Task: estimate the r2SCAN meta-GGA result for Ta2V3Pt (P63/mmc).
Answer: volume 15.1 Å³ per atom

Q: What does r2SCAN meta-GGA give for CaCu4Au8 (I4/mmm)?
A: The volume is 16.7 Å³ per atom.

Task: estimate the r2SCAN meta-GGA result for Rb2NaIrO6 (Fm-3m).
Answer: volume 15.0 Å³ per atom

Q: What does r2SCAN meta-GGA give for Ti2TaSb (P4/mmm)?
A: The volume is 18.0 Å³ per atom.

Task: estimate the r2SCAN+rVV10 result for H2ICl2 (C2/c).
Answer: volume 26.0 Å³ per atom

Q: What does r2SCAN+rVV10 give for NaNpBr4 (Imma)?
A: The volume is 34.4 Å³ per atom.

Q: What does r2SCAN+rVV10 give for Th2PuSe3 (P-3m1)?
A: The volume is 25.8 Å³ per atom.

Task: estimate the r2SCAN meta-GGA result for EuNiOSe (P4/nmm).
Answer: volume 17.1 Å³ per atom

Q: What does r2SCAN meta-GGA give for Au3Ga2Sn (Pmma)?
A: The volume is 20.5 Å³ per atom.

Task: estimate the r2SCAN meta-GGA result for Au2HfGa (I4/mmm).
Answer: volume 17.9 Å³ per atom

Task: estimate the r2SCAN meta-GGA result for BaPtAuAs2 (P4/nmm).
Answer: volume 21.9 Å³ per atom

Task: estimate the r2SCAN meta-GGA result for CaScCu2Ga2 (P-3m1).
Answer: volume 18.5 Å³ per atom

Q: What does r2SCAN meta-GGA give for Pd2AuSe3 (P-3m1)?
A: The volume is 20.0 Å³ per atom.

Task: estimate the r2SCAN+rVV10 result for C11H13FO4 (C2).
Answer: volume 8.4 Å³ per atom

Q: What does r2SCAN meta-GGA give for Ba12Au6Sb (Im-3)?
A: The volume is 40.8 Å³ per atom.

Q: What does r2SCAN+U give for Rb3VF6 (C2/m)?
A: The volume is 18.5 Å³ per atom.